Calculated properties

AlAg3 in Pm-3m, neutral Al vacancy, 32-atom cell, Al-rich; PBE+D3(BJ) (remark: doubtful: it includes the strain energy of another functional's geometry); ΔEf: 1.08 eV
Sc₂AlN₃ (scandium aluminum nitride) in I4/mmm, neutral Al antisite on the Sc site, 30-atom cell, chemical potentials of the pure elements; PET-OMat-S (machine-learned potential); ΔEf: 1.64 eV